First-principles data

Compound & Space group & Theory & Remark & E_mix (ref. HfV₈W₃ and HfV₈Mo₃, both P3m1) [meV/atom] \\
\hline
intermetallic HfV₈Mo₂W & P3m1, trigonal & TM & doubtful: it includes the strain energy of another functional's geometry & -0.558 \\